S [Pnnm], scheme: MBD, parts: molecules
functional: HSE06+TS (on r²SCAN+rVV10's structures)
lattice energy in HSE06+TS: 91.8 kJ/mol